First-principles data

At the r²SCAN+U level, CeYCl5 in P21/m shows an electron density-of-states effective mass of 11 m_e, an electron effective density of states (Nc) at 300 K of 9.4e+20 cm^-3, an energy separation to the next conduction band of the same spin of 0.00 eV, an E_CBM(opposite spin) − E_CBM of 0.17 eV, a hole effective mass m_p* of 6.1 m_e and a m_h* (DOS) of 5.9 m_e.

At the r²SCAN + SOC level, orthorhombic TlF in Pbcm shows a r2SCAN-calculated gap including spin-orbit effects of 3.00 eV.

According to r2SCAN, monoclinic Rb₂KHoF₆ in P2₁/c has an energy offset between the first and second valence bands of 0.00 eV.

According to r2SCAN, orthorhombic ScSn in Pnma has an EFG V_zz (Sc) of 0.25 ×10²¹ V/m², a quadrupole asymmetry parameter for scandium of 0.96, a Sc NQCC (absolute value) of 1.34 MHz, a highest NQR transition frequency for Sc of 0.258 MHz, an EFG V_zz (Sn) of -11.8 ×10²¹ V/m² and a quadrupole asymmetry parameter for tin of 0.43.

According to r2SCAN, rhombohedral Ba₄Ru₂WO₁₂ in R3m has a number of 2p electrons per oxygen atom in filled states of 5.0 and a centre of gravity of the occupied O 2p states with respect to the top of the valence band of -3.20 eV.

At the r2SCAN level, hexagonal Mg₂Ir₁₂Si₇ in P6̄ shows an ε_1 at 633 nm of 2.9 and an imaginary permittivity ε″ at 633 nm of 20.

According to HSE06, Ce3Sb2N2 in C2/m has a calculated E_gap of 0.31 eV.

At the r2SCAN level, monoclinic Na₂ZrGeSe₄ in P2/m shows a hole eff. mass (5° from a) of 0.24 m_e, an effective hole mass parallel to b of 0.88 m_e and a m_h* (5° from c*) of 5.2 m_e.